β-trisilicon tetranitride, C–Ge defect pair (CSi–GeSi), M_tot = 1 μ_B at q = +1, M_tot = 0 μ_B at q = 0, metastable state at q = 0 by HISS (remark: one vibration describes it poorly; such values missed their lab check) => effective phonon energy (charge +1, along the +1/0 configuration coordinate) 44 meV, Huang Rhys factor (charge 0, from the geometry of charge +1) 21, effective phonon energy (charge 0, along the +1/0 configuration coordinate) 74 meV, emission width at 0 K (electron capture at charge +1) 0.43 eV
wurtzite gallium mononitride, Be–Mg defect pair (BeGa–MgGa), total magnetic moment 1 μB for q = -1 and 0 μB for q = -2 by r²SCAN (remark: the pair isn't bound at some charges; such values missed their lab check) => effective phonon energy (charge -1, along the -1/-2 configuration coordinate) 31 meV, relaxation energy (charge -2, from the geometry of charge -1) 0.29 eV, Huang Rhys factor (charge -2, from the geometry of charge -1) 4.6, effective phonon energy (charge -2, along the -1/-2 configuration coordinate) 48 meV, emission width at 0 K (electron capture at charge -1) 0.36 eV
tetragonal strontium titanium trioxide, Ti vacancy (VTi), M_tot = 1 μ_B at q = -1, M_tot = 0 μ_B at q = -2, metastable state at q = -2 by r²SCAN (remark: one charge is never the lowest (negative U); depends on the cell's size; may include a distortion of the host itself; such values missed their lab check) => effective phonon energy (charge -1, along the -1/-2 configuration coordinate) 27 meV, relaxation energy (charge -2, from the geometry of charge -1) 1.35 eV, Huang Rhys factor (charge -2, from the geometry of charge -1) 37, effective phonon energy (charge -2, along the -1/-2 configuration coordinate) 31 meV
ordered Hf₀.₅Zr₀.₅O₂ (space group Pc), Y substitutional on Zr (YZr), total magnetic moment 1 μB for q = 0 and 0 μB for q = -1 by HSE (remark: the same atoms are lower as another defect; such values missed their lab check) => effective phonon energy (charge 0, along the 0/-1 configuration coordinate) 27 meV, relaxation energy (charge -1, from the geometry of charge 0) 1.33 eV, Huang Rhys factor (charge -1, from the geometry of charge 0) 37, effective phonon energy (charge -1, along the 0/-1 configuration coordinate) 31 meV, emission width at 0 K (electron capture at charge 0) 0.58 eV
4H-carborundum (space group P6₃mc), Al substitutional on C (AlC), quasi-cubic C site, spin moment 1 μB in charge state +4 and 2 μB in charge state +3 by r²SCAN (remark: it has rearranged away from the named sites; the spin is unsure; a lower electronic state was found; one vibration describes it poorly; one charge would lose its carrier to a band; such values missed their lab check) => effective phonon energy (charge +4, along the +4/+3 configuration coordinate) 32 meV, Huang Rhys factor (charge +3, from the geometry of charge +4) 30, effective phonon energy (charge +3, along the +4/+3 configuration coordinate) 32 meV, emission width at 0 K (electron capture at charge +4) 0.26 eV
monoclinic indium gallium zinc oxide (space group P2/m), Si–F defect pair (Si_Ga–Fᵢ), ordered-cation model, N↑ − N↓ equivalent to 2 μB at q = +2 and 1 μB at q = +1 by HSE (remark: the same atoms are lower as another defect; the pair isn't bound at some charges; such values missed their lab check) => effective phonon energy (charge +2, along the +2/+1 configuration coordinate) 25 meV, relaxation energy (charge +1, from the geometry of charge +2) 1.31 eV, Huang Rhys factor (charge +1, from the geometry of charge +2) 39, effective phonon energy (charge +1, along the +2/+1 configuration coordinate) 30 meV, emission width at 0 K (electron capture at charge +2) 0.51 eV
monoclinic HfO2 (space group P21/c), vacancy of Hf next to interstitial H, net spin 1 μB at charge 0 and 0 μB at charge -1 by r²SCAN (remark: such values missed their lab check) => effective phonon energy (charge 0, along the 0/-1 configuration coordinate) 22 meV, relaxation energy (charge -1, from the geometry of charge 0) 1.41 eV, Huang Rhys factor (charge -1, from the geometry of charge 0) 47, effective phonon energy (charge -1, along the 0/-1 configuration coordinate) 26 meV, emission width at 0 K (electron capture at charge 0) 0.51 eV
rutile tin(IV) oxide, Ga substitutional on Sn (GaSn), M_tot = 2 μ_B at q = +1, M_tot = 1 μ_B at q = 0, metastable state at q = 0 by DD-r2SCAN (remark: such values missed their lab check) => effective phonon energy (charge +1, along the +1/0 configuration coordinate) 27 meV, relaxation energy (charge 0, from the geometry of charge +1) 1.42 eV, Huang Rhys factor (charge 0, from the geometry of charge +1) 41, effective phonon energy (charge 0, along the +1/0 configuration coordinate) 30 meV, emission width at 0 K (electron capture at charge +1) 0.54 eV
anatase titanium(IV) oxide, N substitutional on O (NO), M_tot = 1 μ_B at q = +4, M_tot = 2 μ_B at q = +3, metastable state at q = +4 by r²SCAN (remark: it has rearranged away from the named sites; one charge is never the lowest (negative U); one vibration describes it poorly; such values missed their lab check) => effective phonon energy (charge +4, along the +4/+3 configuration coordinate) 87 meV, effective phonon energy (charge +3, along the +4/+3 configuration coordinate) 36 meV
diamond (carbon), Al–vacancy pair (AlC–VC), total magnetic moment 1 μB for q = 0 and 2 μB for q = -1 by r²SCAN (remark: such values missed their lab check) => effective phonon energy (charge 0, along the 0/-1 configuration coordinate) 111 meV, relaxation energy (charge -1, from the geometry of charge 0) 0.04 eV, Huang Rhys factor (charge -1, from the geometry of charge 0) 0.33, effective phonon energy (charge -1, along the 0/-1 configuration coordinate) 114 meV, emission width at 0 K (electron capture at charge 0) 0.15 eV
zincite (zinc monoxide), N–vacancy defect pair (NO–VZn), total magnetic moment 1 μB for q = +2 and 2 μB for q = +1 by HSE (remark: one charge is never the lowest (negative U); the same atoms are lower as another defect; it has rearranged away from the named sites; one vibration describes it poorly; such values missed their lab check) => effective phonon energy (charge +2, along the +2/+1 configuration coordinate) 61 meV, effective phonon energy (charge +1, along the +2/+1 configuration coordinate) 26 meV